DFT results

We ran PBE on ordered In0.5GaAl0.5O3 (R3, rhombohedral) (+1% biaxial strain in (0001), no Poisson relaxation) and found that its ⟨d_NN⟩ is 1.967 Å, its minimum distance from O to its nearest neighbors is 1.925 Å and its largest O–ligand distance in the first coordination shell is 2.301 Å.
When C54 TiGe2 (Fddd) (+4.5% shear strain between [001] and [010]) is calculated with PBEsol, the ⟨d_NN⟩ is 2.602 Å, the minimum distance from Ti to its nearest neighbors is 2.602 Å and the largest Ti–ligand distance in the first coordination shell is 2.889 Å.
When tetragonal lanthanum oxychloride (P4/nmm, tetragonal) (+3% biaxial strain in (001), no Poisson relaxation) is calculated with PBE, the ⟨d_NN⟩ is 2.700 Å, the minimum distance from O to its nearest neighbors is 2.428 Å and the largest O–ligand distance in the first coordination shell is 2.428 Å.
We ran PBEsol on Sn2HfZrO6 (Fm-3m) (on the lattice of Sn2HfTiO6) and found that its ⟨d_NN⟩ is 2.158 Å and its avg. NN distance at the Zr site (6 neighbors) is 2.005 Å.
When a sheet of GeSc2Te4 is calculated with PBE, the ⟨d_NN⟩ is 2.904 Å, the vertical height h between the lowest and highest atoms is 10.38 Å, the cell parameter a is 4.176 Å and the avg. NN distance at the Sc site (6 neighbors) is 2.964 Å.
We ran PBE on CaFe2As2 (I4/mmm) (on the lattice of BaFe2As2) and found that its ⟨d_NN⟩ is 2.637 Å and its avg. NN distance at the Ca site (22 neighbors) is 3.693 Å.
When GeGa2Te4 (R3m, rhombohedral) (+1.6% biaxial strain in (0001), no Poisson relaxation) is calculated with rev-vdW-DF2, the ⟨d_NN⟩ is 2.825 Å, the minimum distance from Ga to its nearest neighbors is 2.762 Å and the largest Ga–ligand distance in the first coordination shell is 3.085 Å.
We ran PBE on SnMoO4 (Cmmm, orthorhombic) (+1.5% biaxial strain in (001), no Poisson relaxation) and found that its ⟨d_NN⟩ is 2.066 Å, its minimum distance from Sn to its nearest neighbors is 2.111 Å and its largest Sn–ligand distance in the first coordination shell is 2.150 Å.
We ran PBEsol on a sheet of ScInSb2Te6 and found that its ⟨d_NN⟩ is 2.900 Å, its vertical height h between the lowest and highest atoms is 7.246 Å, its cell parameter a is 4.184 Å, its unit-cell parameter b is 7.334 Å and its avg. NN distance at the Sc site (6 neighbors) is 2.926 Å.
We ran r2SCAN on ordered Sn0.25Si0.75O2 (C2/m, monoclinic) (-3% biaxial strain in (010), no Poisson relaxation) and found that its ⟨d_NN⟩ is 1.762 Å, its minimum distance from Sn to its nearest neighbors is 1.973 Å and its largest Sn–ligand distance in the first coordination shell is 1.986 Å.
When Pd3Ni3GeSi2 (P-6, hexagonal) (+2.4% biaxial strain in (0001), no Poisson relaxation) is calculated with PBEsol, the ⟨d_NN⟩ is 2.406 Å, the minimum distance from Si to its nearest neighbors is 2.347 Å and the largest Si–ligand distance in the first coordination shell is 2.516 Å.
When W2MoO9 (Cmmm, orthorhombic) (+3.6% biaxial strain in (001), no Poisson relaxation) is calculated with PBE, the ⟨d_NN⟩ is 1.944 Å, the minimum distance from O to its nearest neighbors is 1.915 Å and the largest O–ligand distance in the first coordination shell is 1.976 Å.
We ran PBEsol on ScInGa2O6 (P-3m1, trigonal) (+2% biaxial strain in (0001), no Poisson relaxation) and found that its ⟨d_NN⟩ is 2.005 Å, its minimum distance from O to its nearest neighbors is 1.950 Å and its largest O–ligand distance in the first coordination shell is 2.217 Å.
When BiTaC2 (P3m1, trigonal) (constrained to the BiVC2 lattice) is calculated with PBE+D3(BJ), the ⟨d_NN⟩ is 2.117 Å and the average first-shell bond length around the Ta site is 2.066 Å.
We ran PBE on ZrRu (Pm-3m, cubic) (constrained to the TiRu lattice) and found that its ⟨d_NN⟩ is 2.669 Å and its avg. NN distance at the Zr site (8 neighbors) is 2.669 Å.
We ran PBEsol on PtPdSi (F-43m, cubic) (constrained to the PtCoSi lattice) and found that its ⟨d_NN⟩ is 2.360 Å and its avg. NN distance at the Pd site (4 neighbors) is 2.360 Å.
When a sheet of tin monosulfide is calculated with PBEsol, the ⟨d_NN⟩ is 2.556 Å, the vertical height h between the lowest and highest atoms is 2.841 Å, the cell parameter a is 4.036 Å, the unit-cell parameter b is 4.088 Å and the avg. NN distance at the S site (5 neighbors) is 2.823 Å.
When ordered Sc0.6Al0.4N (R-3m, rhombohedral) (+2% biaxial strain in (11-20), no Poisson relaxation) is calculated with PBE, the ⟨d_NN⟩ is 2.185 Å, the minimum distance from Sc to its nearest neighbors is 2.243 Å and the largest Sc–ligand distance in the first coordination shell is 2.256 Å.
When SrHg2As2 (I4/mmm, tetragonal) (constrained to the BaHg2As2 lattice) is calculated with PBEsol, the ⟨d_NN⟩ is 2.871 Å and the avg. NN distance at the Sr site (16 neighbors) is 3.642 Å.
We ran PBEsol on a sheet of TaWTe4 (in-plane ε_xx = ε_yy = +1%) and found that its ⟨d_NN⟩ is 2.741 Å, its vertical height h between the lowest and highest atoms is 3.780 Å, its minimum distance from W to its nearest neighbors is 2.725 Å and its largest W–ligand distance in the first coordination shell is 2.749 Å.
When Sc2InAl3N6 (Amm2, orthorhombic) (constrained to the Sc2InGa3N6 lattice) is calculated with PBE, the ⟨d_NN⟩ is 2.079 Å and the avg. NN distance at the Al site (6 neighbors) is 2.197 Å.
When ordered Ga0.75Al0.25P0.5Sb0.5 (P3m1, trigonal) (constrained to the Ga3AlP2As2 lattice) is calculated with PBEsol, the ⟨d_NN⟩ is 2.367 Å and the avg. NN distance at the Sb site (4 neighbors) is 2.491 Å.
When CaPbHf2O6 (P4/mmm) (on the lattice of CaPbTi2O6) is calculated with PBE, the ⟨d_NN⟩ is 2.115 Å and the avg. NN distance at the Hf site (6 neighbors) is 1.965 Å.
When ZrTaN2 (P-3m1, trigonal) (constrained to the ZrMoN2 lattice) is calculated with PBEsol, the ⟨d_NN⟩ is 2.205 Å and the avg. NN distance at the Ta site (6 neighbors) is 2.175 Å.